Computed values

At the DFT-r2SCAN level, a (410) slab of orthorhombic titanium monosilicide in Pnma, no. 62 shows a surface energy of 1.58 J/m². At the DFT-r2SCAN level, the (100) surface of Heusler Ir2MnAl in Fm-3m shows a surface energy of 2.81 J/m². According to DFT-r2SCAN, a (010) slab of orthorhombic Ir2SnAs4Te in Pnnm, no. 58 has a surface energy of 0.78 J/m². According to DFT-r2SCAN, a (100) slab of orthorhombic CaSc7V7O28(SO4) in Fmm2, no. 42 has a surface energy of 0.58 J/m².